gas-phase ligand exchange CuCl + SiH3N(CH3)2 → Cu(N(CH3)2) + SiH3Cl | collision-limit rate theory on PBE0-D3(BJ)//ωB97X-D3(BJ) (remark: not checked against measurements; no saddle was found, and the real rate may be far lower; the pair may be trapped as a complex) | log10 of an upper limit on the rate constant (cm³ molecule⁻¹ s⁻¹) at 100 °C in the high-pressure limit: -23.8 | log10 of an upper limit on the rate constant (cm³ molecule⁻¹ s⁻¹) at 200 °C in the high-pressure limit: -20.7 | log10 of an upper limit on the rate constant (cm³ molecule⁻¹ s⁻¹) at 300 °C in the high-pressure limit: -18.6 | log10 of an upper limit on the rate constant (cm³ molecule⁻¹ s⁻¹) at 400 °C in the high-pressure limit: -17.2
metathesis reaction TaBr5 + Al(CH3)2Cl → TaBr4Cl + Al(CH3)2Br in the gas phase | collision-limit rate theory on r2SCAN-D4//ωB97X-D3(BJ) (remark: not checked against measurements; no saddle was found, and the real rate may be far lower) | log10 of an upper limit on the rate constant (cm³ molecule⁻¹ s⁻¹) at 100 °C in the high-pressure limit: -9.7 | log10 of an upper limit on the rate constant (cm³ molecule⁻¹ s⁻¹) at 200 °C in the high-pressure limit: -9.6 | log10 of an upper limit on the rate constant (cm³ molecule⁻¹ s⁻¹) at 300 °C in the high-pressure limit: -9.6 | log10 of an upper limit on the rate constant (cm³ molecule⁻¹ s⁻¹) at 400 °C in the high-pressure limit: -9.6
gas-phase reaction Al(CH3)2Cl + N2H4 → Al(NH2NH)(CH3)2 + HCl | collision-limit rate theory on CCSD(T)//ωB97X-D3(BJ) (remark: the same calculation in ωB97M-V missed its lab check on rates; no saddle was found, and the real rate may be far lower; the pair may be trapped as a complex; a second search found a slower path, over a saddle) | log10 of an upper limit on the rate constant (cm³ molecule⁻¹ s⁻¹) at 100 °C in the high-pressure limit: -20.2 | log10 of an upper limit on the rate constant (cm³ molecule⁻¹ s⁻¹) at 200 °C in the high-pressure limit: -18.0 | log10 of an upper limit on the rate constant (cm³ molecule⁻¹ s⁻¹) at 300 °C in the high-pressure limit: -16.6 | log10 of an upper limit on the rate constant (cm³ molecule⁻¹ s⁻¹) at 400 °C in the high-pressure limit: -15.6
metathesis reaction MoI4 + AlCl3 → MoClI3 + AlCl2I in the gas phase | collision-limit rate theory on CCSD(T)//ωB97X-D3(BJ) (remark: not checked against measurements; no saddle was found, and the real rate may be far lower) | log10 of an upper limit on the rate constant (cm³ molecule⁻¹ s⁻¹) at 100 °C in the high-pressure limit: -12.3 | log10 of an upper limit on the rate constant (cm³ molecule⁻¹ s⁻¹) at 200 °C in the high-pressure limit: -11.4 | log10 of an upper limit on the rate constant (cm³ molecule⁻¹ s⁻¹) at 300 °C in the high-pressure limit: -10.8 | log10 of an upper limit on the rate constant (cm³ molecule⁻¹ s⁻¹) at 400 °C in the high-pressure limit: -10.4